First-principles data

| Crystal | Space group | Case | Theory | Remark | Result |
|---|---|---|---|---|---|
| atomic I adlayer on Al-terminated Al$_3$Ta(110) | - | supercell area of 1.4 nm² | r2SCAN+rVV10//rev-vdW-DF2 | not checked against measurements; at best metastable in rev-vdW-DF2; may be far too high, as forms that rebuild the surface were set aside | E$_{form}$ per adsorbate (mean, 7.9 nm⁻², I2(g) reference) -1.26 eV |
| Si(100)-(2×1):Cl with one Cl on each dimer atom | - | etch step (*Si)2GeCl2 → the surface without it + GeCl2(g) (GeCl2 leaving; once the site has reacted with 1 Cl2; Ge in place of the reacting Si atom), 1.18 nm² supercell | r2SCAN+rVV10 | includes the strain of a crowded layer | Ge-Si interatomic distance at the saddle point, shorter of two bonds the reaction breaks 2.55 Å; r‡(Ge-Si), longer of two cleaved bonds 3.49 Å; lower bound on the barrier's imaginary frequency along the reaction coordinate at the transition state 50 cm-1 |
| an O vacancy near the interface of amorphous SiO2 on amorphous InGaZnO4 | - | 4.3 Å into the amorphous InGaZnO4 from interface 2, at a site bonded to 4 Zn | DFT-HSE06 | one site in one model | spin-only total magnetic moment of the supercell, charge state 0 0.00 μB; shortest Zn–Zn internuclear distance across the vacancy with defect charge q = 0 2.46 Å |
| single titanium atom on the (110) face of tungsten | - | - | transition-state theory on r2SCAN+rVV10 | this method missed its lab check on barriers | site-to-site jump frequency per path along the easiest direction at 25 °C 15000 s⁻¹; site-to-site jump frequency per path along the easiest direction at 100 °C 690000 s⁻¹; site-to-site jump frequency per path along the easiest direction at 250 °C 5.5e+07 s⁻¹; site-to-site jump frequency per path along the easiest direction at 400 °C 6.3e+08 s⁻¹ |
| elementary step MoO(OH)I$_2$* + * → MoOI$_2$* + OH* on Mo(111) | - | - | RPBE//rev-vdW-DF2 | this method puts whole depositions too far uphill; a bond is so stretched that an adsorbate may be little more than its pieces | reaction energy for separately adsorbed reactants and products 0.06 eV |
| dissociative attachment of a free electron to SbHF (gas phase, products SbF⁻ and H) | - | - | r2SCAN-D4//ωB97X-D3(BJ) | not checked against measurements | thermodynamic threshold energy at 0 K 1.30 eV |
| Au | Fm$\bar{3}$m, no. 225 | Co_Au at the (111) CTB | RPBE on r2SCAN geometries | not checked against measurements; an electronic state is unsure | segregation energy at the site closest to the fault plane (negative = bound) 0.050 eV; minimum segregation energy among sites near the fault, negative if attractive 0.015 eV |
| Si$_2$N$_2$O | Cmc2$_1$, no. 36 | vacancy–oxygen defect pair (VSi–ON), charge 0, spin 1/2, about C1 symmetry, nucleus: N with 1 N at 1.39 Å and 2 Si at 1.85 to 1.93 Å, with the most spin | DFT-HSE06 | - | ¹⁴N A-tensor eigenvalue of smallest magnitude -1.36 MHz; intermediate-magnitude principal value of the ¹⁴N hyperfine tensor -2.49 MHz; ¹⁴N hyperfine A-tensor eigenvalue with the largest absolute value 85.5 MHz; core polarisation term of the ¹⁴N isotropic HFCC -29.2 MHz |
| the gas-phase dissociative electron attachment e⁻ + SiMe(OEt) → SiMe + OEt⁻ | - | - | PBE0-D3(BJ)//ωB97X-D3(BJ) | not checked against measurements | thermodynamic threshold energy at 0 K 2.99 eV |
| low-density a-SiO$_2$ | - | one CH4 molecule | transition-state theory on r2SCAN+rVV10 | not checked against measurements; the glass is a bond-switching model; uncertain by an order of magnitude or more; a real film may be far more permeable | log10 permeability in mol/(m s Pa) at 25 °C (dilute-gas limit, median of 5 cells) -17.1; log10 permeability in mol/(m s Pa) at 200 °C (dilute-gas limit, median of 5 cells) -16.0; log10 permeability in mol/(m s Pa) at 400 °C (dilute-gas limit, median of 5 cells) -15.4; log10 permeability in mol/(m s Pa) at 900 °C (dilute-gas limit, median of 5 cells) -14.6 |
| InGaZnO$_4$ with an amorphous structure | - | Ga atom (bonded to 4 O; 3.87 Å from the defect) at interstitial H (charge +1; as a hydroxyl; nearest metals Zn at 2.3 Å, Zn at 2.4 Å, Zn at 2.5 Å, In at 2.5 Å and In at 2.7 Å) | HSE06 on r2SCAN geometries | such values missed their lab check; a learned potential made the glass | ⁷¹Ga quadrupolar coupling constant C_Q 20.7 MHz |
| native oxide of molybdenum, modeled as amorphous MoO$_3$ with 4.1 OH per nm² | - | reaction O-H* + MoO2(acac)2 → O-MoO2(acac)* + Hacac (MoO2(acac)2 = bis(acetylacetonato)dioxomolybdenum), surface cell area 1.46 nm² | ωB97M-V//r2SCAN+rVV10 | not checked against measurements; a structure isn't fully relaxed; one patch of a glass that a learned potential made | reaction energy to the fully separated products, referenced to the separated reactants -0.33 eV; E$_{des}$ of the gaseous product 0.56 eV |
| periclase (MgO) | - | arsenic atom occupying a magnesium lattice site (AsMg), charge state +3 | DFT-r2SCAN | - | d(As–O) for the 6 closest O atoms 1.86 Å; spring constant along the As–O axis for each of the 6 nearest O atoms 7.0 eV/Å² |
| O in an interstitial site of the (114) symmetric tilt grain boundary about [1$\bar{1}$0] in C11b MoSi$_2$ | - | 1 solute atom per 0.81 nm² | DFT-PBEsol | not checked against measurements | segregation energy at the most stable site, relative to an interstitial site in bulk MoSi$_2$ (negative = favourable) -2.56 eV |
| Cl substituting for Sc at the coincidence interface of Al$_3$Sc(111) with Ta-terminated WC-type TaN(0001) | - | area per solute 0.87 nm², supercell with 1:4 surface cells, rotation angle 0°, in-plane strains in TaN of -1.6% and -1.6% | DFT-r2SCAN | not checked against measurements; an idealized interface, with no sites tried inside the TaN; the host has moments that may be an artifact; the conductor would break within itself first | surface segregation energy from a substitutional site in bulk Al$_3$Sc to the TaN fracture surface (negative if favorable) -4.28 eV |
| β-phase Si$_3$N$_4$(0001) functionalized with 6.0 OH nm⁻² and 6.0 NH nm⁻² | - | recoil ejection of OH from the surface, kick along the outward normal to the group OH as a whole, which has 1 O-Si bond to the surface and whose O is outermost, 1.50 nm² cell at 0 K, one trajectory after a recoil of 7.048 eV | r2SCAN molecular dynamics | - | Δr$_{max}$ of the slab atoms as the ejected OH comes clear 0.22 Å |
| Cu | Fm$\bar{3}$m, no. 225 | - | DFT-r2SCAN | not checked against measurements | bulk ballistic conductance per unit area along [110] at room temperature 1.17 ×10¹⁵ S/m² |
| gaseous WF2(OH) | - | name: difluoro(hydroxo)tungsten | B2GP-PLYP-D3(BJ)//ωB97X-D3(BJ) | a ground state's spin is unsure | electronic energy difference E(doublet) − E(quartet) 0.05 eV |
| adsorbate-free Co(0001) | - | Cl atom (in Cl3Hf; bonded to Hf; one of 2 alike) of the adsorbed product of the step HfCl4 → HfCl3* + Cl*, adsorbate coverage of 1.19 per nm² | RPBE ΔSCF on r2SCAN+rVV10 geometries | its lab check passed, but had no case like this; the product may have lower forms | Cl 2p3/2 core-level binding energy (CLBE, Fermi-level reference, aligned to one measured peak) 198.74 eV |
| tetragonal HfO$_2$:Sc,Nb (P42/nmc, 12.5% Sc and 12.5% Nb relative to all cations) | - | zero external stress, random alloy modelled by one Hf$_{24}$Sc$_4$Nb$_4$O$_{64}$ SQS | DFT (LDA) | the same calculation in r2SCAN+rVV10 missed its lab check; the tetragonal cell is distorted, and is tetragonal only on average | mean static dielectric constant at fixed strain 45.9; lowest eigenvalue of the clamped static dielectric tensor 20.2; intermediate principal component of the static permittivity tensor (clamped) 48.5; largest principal static relative permittivity ε^S 69.0 |
| NiAs-type PtBi | P6$_3$/mmc, no. 194 | cell and coordinates from the r²SCAN meta-GGA | DFT-HSE06 | - | ballistic-limit conductance per cross-sectional area, current crossing the (0001) plane 0.680 ×10¹⁵ S/m²; ballistic-limit conductance per cross-sectional area, current crossing the (10$\bar{1}$0) plane 0.809 ×10¹⁵ S/m²; ballistic-limit conductance per cross-sectional area, current crossing the (11$\bar{2}$0) plane 0.822 ×10¹⁵ S/m²; ballistic-limit conductance per cross-sectional area, current crossing the (10$\bar{1}$1) plane 0.765 ×10¹⁵ S/m² |
| Hf$_{0.5}$Zr$_{0.5}$O$_2$ (polar orthorhombic Pca2₁) doped with Gd on 6.25% of the cation sublattice and charge-balanced by vacancies on 1.56% of O sites | - | one Hf$_{15}$Zr$_{15}$Gd$_2$O$_{63}$ quasi-random supercell as a single-domain (111) film, equibiaxial strain of +1%, Voigt axes set with 1 on the long axis and 3 on the polarization vector counted from the fluorite structure | r2SCAN+rVV10 | not checked against measurements | C$_{11}$ 342 GPa; C$_{22}$ 373 GPa; C$_{33}$ 369 GPa; C$_{23}$ 119 GPa; C$_{13}$ 101 GPa; C$_{12}$ 130 GPa |
| Hf(OMe)4 adsorbed on hydroxylated α-Al2O3(0001), with 15.3 bridging OH per nm² | - | associative (non-dissociative) adsorption at 0.73 nm⁻² | HSE06-D3//r2SCAN+rVV10 | not checked against measurements; counts from the monomer, though the vapour can be largely dimers | binding energy to the surface (negative if bound) -1.86 eV |
| gas-phase dissociative electron attachment e⁻ + n-C3F7I → CF3CF2CFI + F⁻ | - | parent molecule: heptafluoro-1-iodopropane | ωB97M-V//ωB97X-D3(BJ) | not checked against measurements | thermodynamic threshold energy at 0 K 1.51 eV |